{"formula": "CsKSnTe3", "sg": "Cmcm, no. 63", "xc": "DFT (PBE)", "V/N [Å3/atom]": 48.5}
{"formula": "MgNiMnF6", "sg": "Cm, no. 8", "xc": "DFT (PBE)", "formation energy from the elements [eV atom⁻¹]": -2.51}
{"formula": "CaNi2Si", "sg": "R-3m, no. 166", "xc": "DFT (r2SCAN)", "ρ [g/cm^3]": 5.26, "formation energy ΔEcp relative to the most competing phases [meV/atom]": 36, "atomisation energy per atom [eV atom⁻¹]": 4.52, "D(EF) [per eV per atom]": 0.30}
{"formula": "ThRhPtGaSi", "sg": "Cmme", "case": "no spin", "xc": "DFT (r2SCAN)", "ρ [g/cm^3]": 11.44, "atomisation energy per atom [eV atom⁻¹]": 5.93, "D(EF) [per eV per atom]": 0.548}